Calculated properties

Task: estimate the hybrid DFT (HSE06) result for Bi2STeSe in P2/m, #10.
Answer: computed smallest direct gap 0.692 eV

Task: estimate the hybrid DFT (HSE06) result for Rb5TlC2O6F2 in Pm, #6.
Answer: computed band gap 5.16 eV

Task: estimate the PBEsol+DMFT result for barium iron tantalate in Fm-3m, #225 (remark: not the ground state).
Answer: largest lasting moment of a d shell in the paramagnet 4.717 μB and largest instantaneous moment of a d shell 4.743 μB

Task: estimate the DFT (r2SCAN) result for delta′-NbN in P63/mmc.
Answer: density of states within about 0.2 eV of the Fermi level 0.184 states/eV per atom and mean Fermi velocity 4.484 10⁵ m/s

Q: What does HSE06+D3(BJ) give for V2ZrS5Te in P3m1, #156?
A: The energy of formation is -1.13 eV/atom.

Q: What does PET-OMat-S (machine-learned potential) give for BeAg2PbSe4 in I-4, #82?
A: The volume is 25.9 Å³/atom.

Q: What does AM05 give for Fe3CoNi2 in Pmmm, #47 (remark: doubtful: it includes the strain energy of another functional's geometry)?
A: The energy of formation is -0.01 eV/atom.

Task: estimate the DFT (PBEsol) result for TaHfMo2P4 in Pmm2, #25.
Answer: bulk modulus 203 GPa